At the r2SCAN+rVV10 level, C<sub>12</sub>H<sub>18</sub>O<sub>7</sub> [P-1, No. 2] shows an electron density of states mass of 6.0 m_e, an effective density of conduction states at 300 K of 3.7e+20 per cm³, a distance to the next conduction band of 0.24 eV, a hole mass of 14 m_e, a hole density of states mass of 8.3 m_e and an effective density of valence states at 300 K of 6e+20 per cm³.
At the r2SCAN+rVV10 level, KTlSr<sub>2</sub>Cl<sub>6</sub> [R3, No. 146] shows an electron density of states mass of 1.0 m_e, an effective density of conduction states at 300 K of 2.5e+19 per cm³, a distance to the next conduction band of 1.00 eV, a hole mass of 5.5 m_e, a hole density of states mass of 5.0 m_e and an effective density of valence states at 300 K of 2.8e+20 per cm³.
At the r2SCAN+rVV10 level, Lu<sub>2</sub>CBr<sub>2</sub> [P-3m1, No. 164] shows an electron density of states mass of 1.5 m_e, an effective density of conduction states at 300 K of 4.8e+19 per cm³, a distance to the next conduction band of 3.54 eV, a hole mass of 1.6 m_e, a hole density of states mass of 3.2 m_e and an effective density of valence states at 300 K of 1.4e+20 per cm³.
At the DFT-r2SCAN level, CdHfTeO<sub>6</sub> [P-31c, No. 163] shows an electron density of states mass of 0.39 m_e, an effective density of conduction states at 300 K of 6.2e+18 per cm³, a distance to the next conduction band of 0.74 eV, a hole mass of 2.8 m_e, a hole density of states mass of 5.2 m_e and an effective density of valence states at 300 K of 3e+20 per cm³.
According to r2SCAN+rVV10, Cs2CaCdBi2 [P-4m2] has an electron density of states mass of 0.13 m_e, an effective density of conduction states at 300 K of 1.1e+18 per cm³, a distance to the next conduction band of 1.10 eV, a hole mass of 0.76 m_e, a hole density of states mass of 1.7 m_e and an effective density of valence states at 300 K of 5.5e+19 per cm³.
According to r2SCAN+U+rVV10, K<sub>2</sub>PbVCl<sub>6</sub> [P-1, No. 2] has an electron density of states mass of 2.7 m_e, an effective density of conduction states at 300 K of 1.1e+20 per cm³, a distance to the next conduction band of its spin of 0.00 eV, a hole mass of 15 m_e, a hole density of states mass of 12 m_e and an effective density of valence states at 300 K of 1e+21 per cm³.
According to DFT-r2SCAN, Na<sub>2</sub>SrF<sub>4</sub> [I4<sub>1</sub>/amd, No. 141] has an electron density of states mass of 0.57 m_e, an effective density of conduction states at 300 K of 1.1e+19 per cm³, a distance to the next conduction band of 2.51 eV, a hole mass of 3.0 m_e, a hole density of states mass of 15 m_e and an effective density of valence states at 300 K of 1.5e+21 per cm³.
According to DFT-r2SCAN, Nb<sub>2</sub>Ir<sub>2</sub>InBi [I-42d, No. 122] has an electron density of states mass of 0.49 m_e, an effective density of conduction states at 300 K of 8.7e+18 per cm³, a distance to the next conduction band of 0.00 eV, a hole mass of 0.46 m_e, a hole density of states mass of 0.78 m_e and an effective density of valence states at 300 K of 1.7e+19 per cm³.
According to r2SCAN+U, SrCoO<sub>2</sub>Br [Cmcm, No. 63] has an electron density of states mass of 4.0 m_e, an effective density of conduction states at 300 K of 2e+20 per cm³, a distance to the next conduction band of its spin of 0.57 eV, a hole mass of 5.1 m_e, a hole density of states mass of 7.8 m_e and an effective density of valence states at 300 K of 5.4e+20 per cm³.
At the DFT-r2SCAN level, KAgTiF<sub>6</sub> [P312, No. 149] shows an electron density of states mass of 22 m_e, an effective density of conduction states at 300 K of 2.5e+21 per cm³, a distance to the next conduction band of 0.05 eV, a hole mass of 44 m_e, a hole density of states mass of 34 m_e and an effective density of valence states at 300 K of 4.9e+21 per cm³.
According to r2SCAN+U, MnInPaO<sub>6</sub> [P312, No. 149] has an electron density of states mass of 9.9 m_e, an effective density of conduction states at 300 K of 7.9e+20 per cm³, a distance to the next conduction band of its spin of 0.01 eV, a hole mass of 2.6 m_e, a hole density of states mass of 6.5 m_e and an effective density of valence states at 300 K of 4.1e+20 per cm³.
According to r2SCAN+U, LiTl<sub>2</sub>V<sub>3</sub>F<sub>12</sub> [R-3m, No. 166] has an electron density of states mass of 4.0 m_e, an effective density of conduction states at 300 K of 2e+20 per cm³, a distance to the next conduction band of its spin of 0.15 eV, a distance to the conduction bottom of the other spin of 1.33 eV, a hole mass of 5.4 m_e and a hole density of states mass of 3.9 m_e.
According to r2SCAN+rVV10, TlCuRhBr<sub>6</sub> [C2, No. 5] has an electron density of states mass of 7.6 m_e, an effective density of conduction states at 300 K of 5.3e+20 per cm³, a distance to the next conduction band of its spin of 0.94 eV, a hole mass of 5.5 m_e, a hole density of states mass of 5.7 m_e and an effective density of valence states at 300 K of 3.4e+20 per cm³.
At the DFT-r2SCAN level, Sc<sub>3</sub>SnS<sub>6</sub> [R-3, No. 148] shows an electron density of states mass of 0.78 m_e, an effective density of conduction states at 300 K of 1.7e+19 per cm³, a distance to the next conduction band of 0.73 eV, a hole mass of 0.92 m_e, a hole density of states mass of 1.2 m_e and an effective density of valence states at 300 K of 3.2e+19 per cm³.
At the r2SCAN+U level, MoF3 [Pm-3m] shows an electron density of states mass of 4.3 m_e, an effective density of conduction states at 300 K of 2.3e+20 per cm³, a distance to the next conduction band of its spin of 0.00 eV, a hole mass of 6.6 m_e, a hole density of states mass of 26 m_e and an effective density of valence states at 300 K of 3.2e+21 per cm³.
According to r2SCAN+rVV10, Ba3TbInS6 [R-3c] has an electron density of states mass of 0.67 m_e, an effective density of conduction states at 300 K of 1.4e+19 per cm³, a distance to the next conduction band of 0.20 eV, a hole mass of 1.8 m_e, a hole density of states mass of 4.7 m_e and an effective density of valence states at 300 K of 2.6e+20 per cm³.
At the DFT-r2SCAN level, K<sub>2</sub>LiCrH<sub>6</sub> [P-3m1, No. 164] shows an electron density of states mass of 2.2 m_e, an effective density of conduction states at 300 K of 8.3e+19 per cm³, a distance to the next conduction band of its spin of 0.18 eV, a hole density of states mass of 43 m_e, an effective density of valence states at 300 K of 7.1e+21 per cm³ and a distance to the next valence band of its spin of 0.00 eV.
According to r2SCAN+rVV10, CH2N4O [P41212] has an electron density of states mass of 15 m_e, an effective density of conduction states at 300 K of 1.4e+21 per cm³, a distance to the next conduction band of 0.00 eV, a hole mass of 14 m_e, a hole density of states mass of 18 m_e and an effective density of valence states at 300 K of 1.8e+21 per cm³.
According to r2SCAN+rVV10, Y<sub>4</sub>OsBr<sub>4</sub> [C2/c, No. 15] has an electron density of states mass of 7.2 m_e, an effective density of conduction states at 300 K of 4.9e+20 per cm³, a distance to the next conduction band of 0.00 eV, a hole mass of 2.3 m_e, a hole density of states mass of 6.0 m_e and an effective density of valence states at 300 K of 3.7e+20 per cm³.
At the r2SCAN+U+rVV10 level, CsK2VCl6 [R3] shows an electron density of states mass of 6.3 m_e, an effective density of conduction states at 300 K of 3.9e+20 per cm³, a distance to the next conduction band of its spin of 1.47 eV, a distance to the conduction bottom of the other spin of 1.19 eV, a hole mass of 26 m_e and a hole density of states mass of 15 m_e.
According to r2SCAN+U, MgFeCr<sub>4</sub>O<sub>8</sub> [Cm, No. 8] has an electron density of states mass of 0.99 m_e, an effective density of conduction states at 300 K of 2.5e+19 per cm³, a distance to the next conduction band of its spin of 0.10 eV, a distance to the conduction bottom of the other spin of 0.24 eV, a hole mass of 11 m_e and a hole density of states mass of 9.6 m_e.
At the DFT-r2SCAN level, Bi7O5F11 [C2] shows an electron density of states mass of 1.3 m_e, an effective density of conduction states at 300 K of 3.5e+19 per cm³, a distance to the next conduction band of 0.26 eV, a hole mass of 8.3 m_e, a hole density of states mass of 16 m_e and an effective density of valence states at 300 K of 1.5e+21 per cm³.
According to r2SCAN+rVV10, C<sub>13</sub>H<sub>14</sub>N<sub>2</sub>O<sub>3</sub>S [P-1, No. 2] has an electron density of states mass of 4.1 m_e, an effective density of conduction states at 300 K of 2.1e+20 per cm³, a distance to the next conduction band of 0.26 eV, a hole mass of 5.4 m_e, a hole density of states mass of 7.5 m_e and an effective density of valence states at 300 K of 5.2e+20 per cm³.
At the r2SCAN+rVV10 level, Ag2Bi2US6 [C2/m] shows an electron density of states mass of 1.9 m_e, an effective density of conduction states at 300 K of 6.5e+19 per cm³, a distance to the next conduction band of its spin of 0.10 eV, a hole mass of 9.7 m_e, a hole density of states mass of 10 m_e and an effective density of valence states at 300 K of 8.2e+20 per cm³.
At the r2SCAN+U level, Li3FeV(P2O7)2 [P1] shows an electron density of states mass of 19 m_e, an effective density of conduction states at 300 K of 2e+21 per cm³, a distance to the next conduction band of its spin of 1.83 eV, a distance to the conduction bottom of the other spin of 1.27 eV, a hole density of states mass of 16 m_e and an effective density of valence states at 300 K of 1.6e+21 per cm³.
According to DFT-r2SCAN, CsNaAgH3 [P21/m] has an electron density of states mass of 0.72 m_e, an effective density of conduction states at 300 K of 1.5e+19 per cm³, a distance to the next conduction band of 0.36 eV, a hole mass of 2.9 m_e, a hole density of states mass of 6.9 m_e and an effective density of valence states at 300 K of 4.6e+20 per cm³.
According to r2SCAN+rVV10, RbZnPS4 [P21/m] has an electron density of states mass of 2.2 m_e, an effective density of conduction states at 300 K of 8.1e+19 per cm³, a distance to the next conduction band of 0.41 eV, a hole mass of 1.5 m_e, a hole density of states mass of 1.8 m_e and an effective density of valence states at 300 K of 6.1e+19 per cm³.
At the DFT-r2SCAN level, Rb<sub>2</sub>NaSnOF<sub>5</sub> [I4mm, No. 107] shows an electron density of states mass of 0.58 m_e, an effective density of conduction states at 300 K of 1.1e+19 per cm³, a distance to the next conduction band of 3.63 eV, a hole mass of 3.9 m_e, a hole density of states mass of 8.1 m_e and an effective density of valence states at 300 K of 5.8e+20 per cm³.
According to r2SCAN+rVV10, PbHgI<sub>2</sub> [R3m, No. 160] has an electron density of states mass of 0.33 m_e, an effective density of conduction states at 300 K of 4.8e+18 per cm³, a distance to the next conduction band of 0.87 eV, a hole mass of 0.53 m_e, a hole density of states mass of 0.51 m_e and an effective density of valence states at 300 K of 9.1e+18 per cm³.
According to r2SCAN+rVV10, Tl4ICl3 [Cmmm] has an electron density of states mass of 0.55 m_e, an effective density of conduction states at 300 K of 1e+19 per cm³, a distance to the next conduction band of 0.29 eV, a hole mass of 0.41 m_e, a hole density of states mass of 0.44 m_e and an effective density of valence states at 300 K of 7.2e+18 per cm³.
At the r2SCAN+rVV10 level, C<sub>4</sub>H<sub>4</sub>B<sub>2</sub>N<sub>20</sub> [P-1, No. 2] shows an electron density of states mass of 7.4 m_e, an effective density of conduction states at 300 K of 5.1e+20 per cm³, a distance to the next conduction band of 1.48 eV, a hole mass of 19 m_e, a hole density of states mass of 13 m_e and an effective density of valence states at 300 K of 1.2e+21 per cm³.
According to r2SCAN+rVV10, K<sub>3</sub>CeU<sub>2</sub>Se<sub>6</sub> [C2/m, No. 12] has an electron density of states mass of 0.75 m_e, an effective density of conduction states at 300 K of 1.6e+19 per cm³, a distance to the next conduction band of its spin of 0.22 eV, a distance to the conduction bottom of the other spin of 0.39 eV, a hole mass of 3.4 m_e and a hole density of states mass of 6.6 m_e.